Simulation summary

[transition-state theory on r2SCAN+rVV10] (101) face of α-cristobalite (SiO₂) bearing 4.9 NH₂ per square nanometre, reaction N-H* + WF6 → N-WF5* + HF (first ligand exchange), slab area 1.63 nm² per cell (remark: this method missed its lab check on barriers; the products lie above the transition state; the surface is metastable, as it has a lower form): log10 of the rate of crossing the barrier in s⁻¹ (from the gas at 1 Torr, per free site, 100 °C) = 3.1, log10 of the rate of crossing the barrier in s⁻¹ (from the gas at 1 Torr, per free site, 200 °C) = 2.4, log10 of the rate of crossing the barrier in s⁻¹ (from the gas at 1 Torr, per free site, 300 °C) = 1.9, log10 of the rate of crossing the barrier in s⁻¹ (from the gas at 1 Torr, per free site, 400 °C) = 1.6, log10 of the rate constant of crossing the barrier in s⁻¹ (from the adsorbed state, 100 °C) = 4.6, log10 of the rate constant of crossing the barrier in s⁻¹ (from the adsorbed state, 200 °C) = 6.2